Relaxed structures from a DFT study of EtSH adsorbed on bare Ni(100)

They can include metastable forms and reference structures, such as a clean host or a free molecule. Learned potentials proposed many of the starting structures, and made any amorphous part.

A slab (C2H6Ni64S, net moment 48 μB), relaxed in r2SCAN+rVV10 with the first 32 atoms held:
73
Lattice="9.8011 0 0 0 9.8011 0 0 0 26" pbc="T T F"
Ni 1.225 1.225 5
Ni 3.675 1.225 5
Ni 6.126 1.225 5
Ni 8.576 1.225 5
Ni 1.225 3.675 5
Ni 3.675 3.675 5
Ni 6.126 3.675 5
Ni 8.576 3.675 5
Ni 1.225 6.126 5
Ni 3.675 6.126 5
Ni 6.126 6.126 5
Ni 8.576 6.126 5
Ni 1.225 8.576 5
Ni 3.675 8.576 5
Ni 6.126 8.576 5
Ni 8.576 8.576 5
Ni 0 0 6.733
Ni 2.45 0 6.733
Ni 4.901 0 6.733
Ni 7.351 0 6.733
Ni 0 2.45 6.733
Ni 2.45 2.45 6.733
Ni 4.901 2.45 6.733
Ni 7.351 2.45 6.733
Ni 0 4.901 6.733
Ni 2.45 4.901 6.733
Ni 4.901 4.901 6.733
Ni 7.351 4.901 6.733
Ni 0 7.351 6.733
Ni 2.45 7.351 6.733
Ni 4.901 7.351 6.733
Ni 7.351 7.351 6.733
Ni 1.225 1.231 8.488
Ni 3.676 1.232 8.488
Ni 6.135 1.214 8.508
Ni 8.568 1.214 8.508
Ni 1.228 3.675 8.492
Ni 3.673 3.675 8.491
Ni 6.119 3.675 8.489
Ni 8.583 3.675 8.489
Ni 1.225 6.12 8.488
Ni 3.675 6.119 8.487
Ni 6.135 6.136 8.504
Ni 8.568 6.137 8.505
Ni 1.223 8.576 8.486
Ni 3.675 8.576 8.483
Ni 6.138 8.577 8.521
Ni 8.565 8.577 8.521
Ni 4.87 0.004 10.15
Ni 4.871 7.344 10.147
Ni 0.03 0.004 10.155
Ni 2.451 2.448 10.165
Ni -0.001 2.451 10.161
Ni 4.902 2.45 10.161
Ni 7.351 2.48 10.167
Ni 2.451 4.903 10.165
Ni 4.902 4.901 10.16
Ni 7.35 4.873 10.165
Ni 9.8 4.9 10.16
Ni 0.029 7.346 10.154
Ni 2.451 7.354 10.164
Ni 2.451 9.798 10.164
Ni 7.353 0.1 10.303
Ni 7.351 7.255 10.291
S 7.347 8.565 11.969
H 5.123 8.735 12.689
H 8.405 8.516 12.819
H 5.737 6.345 13.088
C 6.03 8.472 13.243
C 5.944 7.092 13.858
H 6.239 9.263 13.966
H 6.872 6.819 14.365
H 5.134 7.065 14.59

A slab (C2H6Ni64S, net moment 48 μB), relaxed in r2SCAN+rVV10 with the first 32 atoms held:
73
Lattice="9.8011 0 0 0 9.8011 0 0 0 26" pbc="T T F"
Ni 1.225 1.225 5
Ni 3.675 1.225 5
Ni 6.126 1.225 5
Ni 8.576 1.225 5
Ni 1.225 3.675 5
Ni 3.675 3.675 5
Ni 6.126 3.675 5
Ni 8.576 3.675 5
Ni 1.225 6.126 5
Ni 3.675 6.126 5
Ni 6.126 6.126 5
Ni 8.576 6.126 5
Ni 1.225 8.576 5
Ni 3.675 8.576 5
Ni 6.126 8.576 5
Ni 8.576 8.576 5
Ni 0 0 6.733
Ni 2.45 0 6.733
Ni 4.901 0 6.733
Ni 7.351 0 6.733
Ni 0 2.45 6.733
Ni 2.45 2.45 6.733
Ni 4.901 2.45 6.733
Ni 7.351 2.45 6.733
Ni 0 4.901 6.733
Ni 2.45 4.901 6.733
Ni 4.901 4.901 6.733
Ni 7.351 4.901 6.733
Ni 0 7.351 6.733
Ni 2.45 7.351 6.733
Ni 4.901 7.351 6.733
Ni 7.351 7.351 6.733
Ni 1.219 1.225 8.487
Ni 3.676 1.225 8.485
Ni 6.132 1.225 8.488
Ni 8.576 1.223 8.491
Ni 1.236 3.684 8.504
Ni 3.676 3.687 8.522
Ni 6.114 3.685 8.508
Ni 8.576 3.669 8.487
Ni 1.237 6.118 8.505
Ni 3.677 6.115 8.524
Ni 6.114 6.118 8.508
Ni 8.576 6.132 8.488
Ni 1.219 8.575 8.488
Ni 3.675 8.574 8.488
Ni 6.132 8.575 8.488
Ni 8.576 8.579 8.491
Ni 2.444 2.421 10.148
Ni 0.002 0.001 10.165
Ni 2.453 0.001 10.164
Ni 4.898 0 10.164
Ni 7.349 0 10.164
Ni 4.906 2.419 10.15
Ni 0 2.452 10.16
Ni 7.352 2.452 10.161
Ni 7.382 4.9 10.166
Ni 9.774 4.9 10.165
Ni -0.001 7.349 10.16
Ni 2.445 7.379 10.154
Ni 4.906 7.381 10.155
Ni 7.352 7.35 10.16
Ni 2.354 4.901 10.292
Ni 5.001 4.902 10.303
S 3.666 4.897 11.97
H 3.833 2.676 12.701
H 3.618 5.959 12.817
H 1.448 3.298 13.118
C 3.578 3.587 13.252
C 2.203 3.509 13.879
H 4.374 3.799 13.967
H 1.936 4.442 14.38
H 2.181 2.706 14.619

A slab (C2H6Ni64S, net moment 48 μB), relaxed in r2SCAN+rVV10 with the first 32 atoms held:
73
Lattice="9.8011 0 0 0 9.8011 0 0 0 26" pbc="T T F"
Ni 1.225 1.225 5
Ni 3.675 1.225 5
Ni 6.126 1.225 5
Ni 8.576 1.225 5
Ni 1.225 3.675 5
Ni 3.675 3.675 5
Ni 6.126 3.675 5
Ni 8.576 3.675 5
Ni 1.225 6.126 5
Ni 3.675 6.126 5
Ni 6.126 6.126 5
Ni 8.576 6.126 5
Ni 1.225 8.576 5
Ni 3.675 8.576 5
Ni 6.126 8.576 5
Ni 8.576 8.576 5
Ni 0 0 6.733
Ni 2.45 0 6.733
Ni 4.901 0 6.733
Ni 7.351 0 6.733
Ni 0 2.45 6.733
Ni 2.45 2.45 6.733
Ni 4.901 2.45 6.733
Ni 7.351 2.45 6.733
Ni 0 4.901 6.733
Ni 2.45 4.901 6.733
Ni 4.901 4.901 6.733
Ni 7.351 4.901 6.733
Ni 0 7.351 6.733
Ni 2.45 7.351 6.733
Ni 4.901 7.351 6.733
Ni 7.351 7.351 6.733
Ni 6.126 1.225 8.448
Ni 1.225 1.225 8.493
Ni 3.667 1.225 8.49
Ni 8.585 1.225 8.49
Ni 1.226 3.67 8.499
Ni 3.686 3.675 8.517
Ni 6.125 3.682 8.489
Ni 8.567 3.673 8.514
Ni 1.225 6.126 8.479
Ni 3.677 6.126 8.497
Ni 6.124 6.126 8.474
Ni 8.575 6.126 8.493
Ni 1.226 8.581 8.499
Ni 3.686 8.576 8.518
Ni 6.125 8.569 8.49
Ni 8.567 8.578 8.515
Ni 2.452 0.001 10.168
Ni 4.913 0.024 10.179
Ni 7.34 0.022 10.179
Ni 9.8 0 10.168
Ni 2.452 2.449 10.167
Ni 4.913 2.426 10.179
Ni 7.34 2.428 10.179
Ni 9.799 2.45 10.167
Ni 0.016 4.904 10.16
Ni 2.433 4.904 10.161
Ni 4.858 4.858 10.24
Ni 7.393 4.859 10.23
Ni 0.016 7.347 10.16
Ni 2.433 7.347 10.161
Ni 4.858 7.393 10.241
Ni 7.394 7.392 10.231
H 6.127 1.225 10.841
S 6.138 6.125 11.487
C 6.277 6.114 13.326
H 8.223 5.179 13.354
H 8.269 6.945 13.365
H 5.717 5.237 13.652
C 7.731 6.074 13.743
H 5.764 7.016 13.66
H 7.803 6.065 14.832

A slab (C2H6Ni64S, net moment 48 μB), relaxed in r2SCAN+rVV10 with the first 32 atoms held:
73
Lattice="9.8011 0 0 0 9.8011 0 0 0 26" pbc="T T F"
Ni 1.225 1.225 5
Ni 3.675 1.225 5
Ni 6.126 1.225 5
Ni 8.576 1.225 5
Ni 1.225 3.675 5
Ni 3.675 3.675 5
Ni 6.126 3.675 5
Ni 8.576 3.675 5
Ni 1.225 6.126 5
Ni 3.675 6.126 5
Ni 6.126 6.126 5
Ni 8.576 6.126 5
Ni 1.225 8.576 5
Ni 3.675 8.576 5
Ni 6.126 8.576 5
Ni 8.576 8.576 5
Ni 0 0 6.733
Ni 2.45 0 6.733
Ni 4.901 0 6.733
Ni 7.351 0 6.733
Ni 0 2.45 6.733
Ni 2.45 2.45 6.733
Ni 4.901 2.45 6.733
Ni 7.351 2.45 6.733
Ni 0 4.901 6.733
Ni 2.45 4.901 6.733
Ni 4.901 4.901 6.733
Ni 7.351 4.901 6.733
Ni 0 7.351 6.733
Ni 2.45 7.351 6.733
Ni 4.901 7.351 6.733
Ni 7.351 7.351 6.733
Ni 1.229 1.23 8.507
Ni 3.673 1.227 8.495
Ni 6.118 1.232 8.505
Ni 8.575 1.222 8.499
Ni 1.226 3.673 8.494
Ni 3.681 3.678 8.481
Ni 6.124 3.671 8.488
Ni 8.569 3.684 8.491
Ni 1.231 6.12 8.502
Ni 3.672 6.124 8.485
Ni 6.12 6.12 8.468
Ni 8.582 6.132 8.489
Ni 1.222 8.576 8.5
Ni 3.683 8.57 8.491
Ni 6.132 8.583 8.49
Ni 8.571 8.572 8.512
Ni 0.002 0.002 10.168
Ni 7.342 0.008 10.166
Ni 2.403 2.407 10.239
Ni 4.949 2.408 10.243
Ni 7.366 2.459 10.16
Ni 9.78 2.46 10.161
Ni 2.414 4.945 10.229
Ni 7.36 4.909 10.178
Ni 9.788 4.898 10.159
Ni 0.008 7.342 10.166
Ni 7.34 7.34 10.183
Ni 2.458 7.363 10.159
Ni 4.908 7.36 10.178
Ni 2.459 9.781 10.161
Ni 4.897 9.787 10.16
Ni 4.952 4.954 10.265
H 6.138 6.143 10.865
S 3.672 3.671 11.487
C 3.584 3.738 13.328
H 1.434 3.917 13.421
H 2.288 5.464 13.381
H 4.493 4.255 13.64
H 3.629 2.7 13.657
C 2.322 4.445 13.772
H 2.289 4.491 14.863

A slab (C2H6Ni64S, net moment 40.2 μB), relaxed in rev-vdW-DF2 with the first 32 atoms held:
73
Lattice="9.8913 0 0 0 9.8913 0 0 0 26.2392" pbc="T T F"
Ni 1.236 1.236 5.046
Ni 3.709 1.236 5.046
Ni 6.182 1.236 5.046
Ni 8.655 1.236 5.046
Ni 1.236 3.709 5.046
Ni 3.709 3.709 5.046
Ni 6.182 3.709 5.046
Ni 8.655 3.709 5.046
Ni 1.236 6.182 5.046
Ni 3.709 6.182 5.046
Ni 6.182 6.182 5.046
Ni 8.655 6.182 5.046
Ni 1.236 8.655 5.046
Ni 3.709 8.655 5.046
Ni 6.182 8.655 5.046
Ni 8.655 8.655 5.046
Ni 0 0 6.795
Ni 2.473 0 6.795
Ni 4.946 0 6.795
Ni 7.419 0 6.795
Ni 0 2.473 6.795
Ni 2.473 2.473 6.795
Ni 4.946 2.473 6.795
Ni 7.419 2.473 6.795
Ni 0 4.946 6.795
Ni 2.473 4.946 6.795
Ni 4.946 4.946 6.795
Ni 7.419 4.946 6.795
Ni 0 7.419 6.795
Ni 2.473 7.419 6.795
Ni 4.946 7.419 6.795
Ni 7.419 7.419 6.795
Ni 1.234 1.242 8.559
Ni 3.711 1.242 8.559
Ni 6.193 1.227 8.574
Ni 8.645 1.227 8.573
Ni 1.238 3.709 8.567
Ni 3.708 3.709 8.567
Ni 6.178 3.709 8.557
Ni 8.659 3.709 8.557
Ni 1.234 6.177 8.56
Ni 3.711 6.177 8.558
Ni 6.193 6.191 8.57
Ni 8.646 6.191 8.57
Ni 1.234 8.655 8.555
Ni 3.71 8.655 8.552
Ni 6.195 8.656 8.58
Ni 8.643 8.656 8.58
Ni 0.028 0.004 10.246
Ni 4.916 0.003 10.242
Ni 0.026 7.415 10.245
Ni 4.918 7.413 10.238
Ni 2.473 2.471 10.26
Ni 4.95 2.473 10.26
Ni 7.419 2.502 10.256
Ni 9.888 2.473 10.259
Ni 2.474 4.948 10.26
Ni 4.95 4.947 10.258
Ni 7.418 4.919 10.255
Ni 9.887 4.946 10.258
Ni 2.474 7.421 10.252
Ni 2.473 9.888 10.251
Ni 7.419 0.087 10.384
Ni 7.419 7.334 10.372
S 7.425 8.643 12.065
H 5.199 8.796 12.823
H 8.507 8.585 12.905
H 5.836 6.395 13.219
C 6.12 8.535 13.369
C 6.051 7.152 13.989
H 6.34 9.333 14.094
H 6.994 6.882 14.487
H 5.247 7.122 14.739

A slab (C2H6Ni64S, net moment 40.2 μB), relaxed in vdW-DF2 with the first 32 atoms held:
73
Lattice="10.2343 0 0 0 10.2343 0 0 0 27.1492" pbc="T T F"
Ni 1.279 1.279 5.221
Ni 3.837 1.279 5.221
Ni 6.397 1.279 5.221
Ni 8.955 1.279 5.221
Ni 1.279 3.837 5.221
Ni 3.837 3.837 5.221
Ni 6.397 3.837 5.221
Ni 8.955 3.837 5.221
Ni 1.279 6.397 5.221
Ni 3.837 6.397 5.221
Ni 6.397 6.397 5.221
Ni 8.955 6.397 5.221
Ni 1.279 8.955 5.221
Ni 3.837 8.955 5.221
Ni 6.397 8.955 5.221
Ni 8.955 8.955 5.221
Ni 0 0 7.031
Ni 2.558 0 7.031
Ni 5.118 0 7.031
Ni 7.676 0 7.031
Ni 0 2.558 7.031
Ni 2.558 2.558 7.031
Ni 5.118 2.558 7.031
Ni 7.676 2.558 7.031
Ni 0 5.118 7.031
Ni 2.558 5.118 7.031
Ni 5.118 5.118 7.031
Ni 7.676 5.118 7.031
Ni 0 7.676 7.031
Ni 2.558 7.676 7.031
Ni 5.118 7.676 7.031
Ni 7.676 7.676 7.031
Ni 1.276 8.955 8.849
Ni 3.839 8.956 8.845
Ni 1.277 1.287 8.854
Ni 3.84 1.287 8.853
Ni 6.412 1.264 8.878
Ni 8.94 1.264 8.878
Ni 1.281 3.838 8.865
Ni 3.837 3.838 8.865
Ni 6.391 3.837 8.852
Ni 8.961 3.837 8.852
Ni 1.278 6.389 8.854
Ni 3.84 6.388 8.852
Ni 6.413 6.411 8.874
Ni 8.941 6.411 8.875
Ni 6.417 8.956 8.891
Ni 8.937 8.956 8.891
Ni 0.037 0.007 10.588
Ni 5.079 0.007 10.584
Ni 2.559 2.556 10.61
Ni 5.121 2.559 10.607
Ni 7.676 2.595 10.608
Ni 10.231 2.559 10.606
Ni 2.56 5.12 10.61
Ni 5.122 5.118 10.606
Ni 7.675 5.082 10.606
Ni 10.23 5.117 10.606
Ni 0.038 7.668 10.586
Ni 2.56 7.679 10.598
Ni 5.08 7.667 10.579
Ni 2.559 10.231 10.598
Ni 7.676 0.122 10.772
Ni 7.678 7.557 10.761
S 7.685 8.937 12.53
H 8.778 8.884 13.342
H 5.456 9.06 13.378
H 6.124 6.669 13.818
C 6.387 8.825 13.895
C 6.357 7.444 14.551
H 6.62 9.627 14.595
H 7.313 7.202 15.021
H 5.585 7.427 15.325

A slab (C2H6Ni64S, net moment 39 μB), relaxed in rev-vdW-DF2 with the first 32 atoms held:
73
Lattice="9.8913 0 0 0 9.8913 0 0 0 26.2392" pbc="T T F"
Ni 1.236 1.236 5.046
Ni 3.709 1.236 5.046
Ni 6.182 1.236 5.046
Ni 8.655 1.236 5.046
Ni 1.236 3.709 5.046
Ni 3.709 3.709 5.046
Ni 6.182 3.709 5.046
Ni 8.655 3.709 5.046
Ni 1.236 6.182 5.046
Ni 3.709 6.182 5.046
Ni 6.182 6.182 5.046
Ni 8.655 6.182 5.046
Ni 1.236 8.655 5.046
Ni 3.709 8.655 5.046
Ni 6.182 8.655 5.046
Ni 8.655 8.655 5.046
Ni 0 0 6.795
Ni 2.473 0 6.795
Ni 4.946 0 6.795
Ni 7.419 0 6.795
Ni 0 2.473 6.795
Ni 2.473 2.473 6.795
Ni 4.946 2.473 6.795
Ni 7.419 2.473 6.795
Ni 0 4.946 6.795
Ni 2.473 4.946 6.795
Ni 4.946 4.946 6.795
Ni 7.419 4.946 6.795
Ni 0 7.419 6.795
Ni 2.473 7.419 6.795
Ni 4.946 7.419 6.795
Ni 7.419 7.419 6.795
Ni 3.715 3.713 8.543
Ni 6.175 6.175 8.54
Ni 1.241 1.241 8.569
Ni 3.709 1.237 8.564
Ni 6.175 1.245 8.57
Ni 8.653 1.234 8.562
Ni 1.237 3.708 8.563
Ni 6.179 3.706 8.561
Ni 8.648 3.717 8.556
Ni 1.244 6.176 8.568
Ni 3.707 6.179 8.56
Ni 8.661 6.187 8.557
Ni 3.717 8.648 8.557
Ni 1.234 8.654 8.563
Ni 6.187 8.661 8.557
Ni 8.651 8.651 8.575
Ni 0.003 0.003 10.261
Ni 7.413 0.007 10.26
Ni 2.422 2.422 10.325
Ni 4.993 2.427 10.332
Ni 7.434 2.48 10.253
Ni 9.871 2.479 10.252
Ni 9.876 4.943 10.251
Ni 2.428 4.993 10.325
Ni 7.431 4.954 10.272
Ni 0.007 7.413 10.26
Ni 2.479 7.433 10.252
Ni 4.954 7.43 10.272
Ni 7.414 7.414 10.277
Ni 2.479 9.871 10.253
Ni 4.942 9.875 10.252
Ni 4.999 4.998 10.363
H 6.198 6.201 10.918
S 3.696 3.702 11.53
C 3.61 3.702 13.387
H 1.578 2.947 13.493
H 1.698 4.723 13.494
H 4.102 2.769 13.694
H 4.224 4.559 13.698
C 2.171 3.799 13.857
H 2.14 3.8 14.957

A slab (C2H6Ni64S, net moment 39.2 μB), relaxed in vdW-DF2 with the first 32 atoms held:
73
Lattice="10.2343 0 0 0 10.2343 0 0 0 27.1492" pbc="T T F"
Ni 1.279 1.279 5.221
Ni 3.837 1.279 5.221
Ni 6.397 1.279 5.221
Ni 8.955 1.279 5.221
Ni 1.279 3.837 5.221
Ni 3.837 3.837 5.221
Ni 6.397 3.837 5.221
Ni 8.955 3.837 5.221
Ni 1.279 6.397 5.221
Ni 3.837 6.397 5.221
Ni 6.397 6.397 5.221
Ni 8.955 6.397 5.221
Ni 1.279 8.955 5.221
Ni 3.837 8.955 5.221
Ni 6.397 8.955 5.221
Ni 8.955 8.955 5.221
Ni 0 0 7.031
Ni 2.558 0 7.031
Ni 5.118 0 7.031
Ni 7.676 0 7.031
Ni 0 2.558 7.031
Ni 2.558 2.558 7.031
Ni 5.118 2.558 7.031
Ni 7.676 2.558 7.031
Ni 0 5.118 7.031
Ni 2.558 5.118 7.031
Ni 5.118 5.118 7.031
Ni 7.676 5.118 7.031
Ni 0 7.676 7.031
Ni 2.558 7.676 7.031
Ni 5.118 7.676 7.031
Ni 7.676 7.676 7.031
Ni 3.844 3.845 8.832
Ni 8.951 3.837 8.841
Ni 8.959 6.4 8.849
Ni 1.286 1.284 8.868
Ni 3.836 1.284 8.861
Ni 6.383 1.297 8.871
Ni 8.953 1.275 8.857
Ni 1.285 3.831 8.858
Ni 6.385 3.846 8.87
Ni 1.292 6.382 8.867
Ni 3.842 6.391 8.868
Ni 6.385 6.388 8.873
Ni 3.846 8.949 8.851
Ni 1.28 8.952 8.856
Ni 6.399 8.96 8.856
Ni 8.954 8.956 8.864
Ni 0.004 0.002 10.608
Ni 7.669 0.008 10.605
Ni 7.692 2.563 10.599
Ni 10.208 2.561 10.599
Ni 7.714 5.108 10.597
Ni 10.217 5.112 10.594
Ni 0.009 7.669 10.604
Ni 2.555 7.688 10.597
Ni 7.696 7.682 10.602
Ni 2.566 10.205 10.598
Ni 5.112 10.226 10.596
Ni 2.486 2.479 10.693
Ni 5.178 2.515 10.693
Ni 2.489 5.161 10.684
Ni 5.128 7.714 10.652
Ni 5.194 5.193 10.79
H 5.376 6.522 11.729
S 3.801 3.799 11.953
C 3.722 3.825 13.849
H 1.689 3.066 14.012
H 1.799 4.832 13.989
H 4.326 4.685 14.137
H 4.218 2.907 14.163
C 2.28 3.92 14.348
H 2.274 3.935 15.441
